Calculated properties

a Ge dangling bond (backed by three Ge) with Sb in place of the Ge near the interface of GeO2 on Ge(001), 1.4 Å into the Ge from interface 2 by r2SCAN meta-GGA (remark: one site in one model; not checked against measurements) → passivation reaction energy (negative if exothermic) exchanging atoms with rhombohedral Sb and Ge (Fermi level at mid-gap of Ge) -0.57 eV